## InGaZnO₄ (amorphous, low density, 5.53 g/cm³), Ga atom (bonded to 4 O; 3.65 Å from the defect) at an O vacancy (charge 0; the missing O was bonded to 3 In and 1 Zn; nearest metals In at 1.7 Å, Zn at 2.0 Å, In at 2.5 Å, In at 2.9 Å and In at 2.9 Å)
HSE06 on r2SCAN geometries results
remark: such values missed their lab check; a learned potential made the glass
C_Q (e²qQ/h) of ⁷¹Ga: 13.8 MHz

## amorphous In-Ga mixed oxide with a molar In-to-Ga ratio of 1:5, Ga atom (bonded to 5 O at 1.88 to 2.06 Å), melt-quench model no. 1, without defects
r2SCAN with semicore states results
remark: such values missed their lab check; a learned potential made the glass
C_Q (e²qQ/h) of ⁷¹Ga: -16.7 MHz

## amorphous In-Ga-Zn-O (In:Ga:Zn = 2:1:1), Ga atom (bonded to 4 O; 2.77 Å from the defect) at an O vacancy (charge +2; the missing O was bonded to 1 In, 1 Ga and 2 Zn; nearest metals Zn at 1.9 Å, In at 2.4 Å, Zn at 2.8 Å, Ga at 2.8 Å and Ga at 3.6 Å)
HSE06 on r2SCAN geometries results
remark: such values missed their lab check; a learned potential made the glass; includes a lasting rearrangement of the glass
C_Q (e²qQ/h) of ⁷¹Ga: 19.1 MHz

## amorphous In-Ga oxide (In:Ga = 1:1), Ga atom (bonded to 5 O at 1.84 to 2.06 Å), defect-free, quenched sample 2
HSE06 on r2SCAN geometries results
remark: such values missed their lab check; a learned potential made the glass
C_Q (e²qQ/h) of ⁷¹Ga: 25.4 MHz

## amorphous-phase Ga₂O₃, Ga atom (neighbours O at 1.84, 1.91, 1.97 and 2.01 Å; H at 1.71 Å; nearest metal Ga at 2.85 Å; 1.71 Å from the defect) at an O vacancy holding two H (charge +2; as one H on metal and a hydroxyl; the missing O was bonded to 3 Ga; nearest metals Ga at 1.8 Å, Ga at 1.9 Å, Ga at 2.4 Å, Ga at 3.1 Å and Ga at 3.5 Å)
LAK on r2SCAN geometries results
remark: such values missed their lab check; a learned potential made the glass; the sign means little, as η is near 1
C_Q (e²qQ/h) of ⁷¹Ga: 14.1 MHz
η_Q: 1

## amorphous In-Ga-Zn-O (In:Ga:Zn = 2:3:1), Ga atom (bonded to 4 O; 3.46 Å from the defect) at an O vacancy (charge +2; the missing O was bonded to 1 In, 2 Ga and 1 Zn; nearest metals Ga at 1.9 Å, Ga at 2.2 Å, Zn at 2.3 Å, In at 2.7 Å and Ga at 3.0 Å)
LAK on r2SCAN geometries results
remark: such values missed their lab check; a learned potential made the glass
C_Q (e²qQ/h) of ⁷¹Ga: -11.1 MHz